Compound & Symmetry & Method & Remark & ω_max(Γ) [cm-1] \\
\hline
Zr4GeC2As & P-6m2 & PBEsol & without LO-TO splitting & 545 \\